Computed values

At the r²SCAN level, a neutral Si vacancy in Sr2CuSi (R3m) (28-atom cell, from the pure elements) shows a defect formation energy of 2.0 eV.
According to r²SCAN, a neutral vacant Ta site (site 2 of 3) in VNbTa$_{4}$N$_{6}$ (P$\bar{6}$, #174) (36-atom cell) has an average outward relaxation of the first-neighbor shell around the defect of 0.066 Å and a maximum atomic displacement in the host lattice of 0.080 Å.